Calculated properties

Formula; Space group; System; Functional; Remark; Log10 of the diffusivity in m²/s (100 °C); Log10 of the diffusivity in m²/s (400 °C); Log10 of the diffusivity in m²/s (800 °C); Activation energy of diffusion (Arrhenius slope at 400 °C) [eV]; Log10 of the diffusion prefactor D0 in m²/s (400 °C)
ZrSi2; Cmcm; C migration by the interstitial mechanism, in the fastest direction, along [001]; r2SCAN+rVV10 + harmonic transition-state theory on rescaled r2SCAN geometries and vibrations; "not checked against measurements; the barrier within one plane is at rougher settings; the barrier for three-dimensional diffusion is at rougher settings; one hop wasn't confirmed by a DFT saddle, so a barrier may be higher; most of the impurity would be trapped at vacancies, so a measured diffusivity would be lower"; -21.4; -14.5; -11.3; 1.14; -5.9